* BaCuS3Sc (Cmcm), gap: HSE06, wavelength: 589, thickness: 500: r2SCAN with independent particles and HSE06's gap, at long wavelengths index of refraction n(λ → ∞) at the independent-particle level 2.54, static birefringence Δn (IPA) 0.136
* Al5La3O12 garnet, gap: HSE06, wavelength: 589, thickness: 500: r2SCAN with independent particles and HSE06's gap, at long wavelengths index of refraction n(λ → ∞) at the independent-particle level 1.84, static birefringence Δn (IPA) 0.000
* Fe2MgO24P6SnTi2 (R3), gap: HSE06, wavelength: 589, thickness: 500: r2SCAN+U with independent particles and HSE06's gap, at long wavelengths index of refraction n(λ → ∞) at the independent-particle level 1.86, static birefringence Δn (IPA) 0.050
* Li23CuNb8O32 (Cm), gap: HSE06, wavelength: 589, thickness: 500: r2SCAN with independent particles and HSE06's gap, at long wavelengths index of refraction n(λ → ∞) at the independent-particle level 1.97, static birefringence Δn (IPA) 0.038
* C2GdKO6 (C2/c), gap: HSE06, wavelength: 589, thickness: 500: r2SCAN+rVV10 with independent particles and HSE06's gap, at long wavelengths index of refraction n(λ → ∞) at the independent-particle level 1.65, static birefringence Δn (IPA) 0.123
* orthorhombic inverse perovskite Ca3GeO (Pnma), gap: HSE06, wavelength: 589, thickness: 500: r2SCAN+rVV10 with independent particles and HSE06's gap, at long wavelengths index of refraction n(λ → ∞) at the independent-particle level 3.51, static birefringence Δn (IPA) 0.019
* CHf2N4 (P-3m1), gap: HSE06, wavelength: 589, thickness: 500: r2SCAN with independent particles and HSE06's gap, at long wavelengths index of refraction n(λ → ∞) at the independent-particle level 2.39, static birefringence Δn (IPA) 0.343
* Cu2NiO5Si (C2/m), gap: HSE06, wavelength: 589, thickness: 500: r2SCAN+U with independent particles and HSE06's gap, at long wavelengths index of refraction n(λ → ∞) at the independent-particle level 1.90, static birefringence Δn (IPA) 0.061
* MgO4Zn3 (Cm), gap: HSE06, wavelength: 589, thickness: 500: r2SCAN with independent particles and HSE06's gap, at long wavelengths index of refraction n(λ → ∞) at the independent-particle level 1.85, static birefringence Δn (IPA) 0.010
* BiO(CH4N2)(CH4PO3N2)(CH5PO3N2)2(OH)2 (P1), gap: HSE06, wavelength: 589, thickness: 500: r2SCAN with independent particles and HSE06's gap, at long wavelengths index of refraction n(λ → ∞) at the independent-particle level 1.69, static birefringence Δn (IPA) 0.221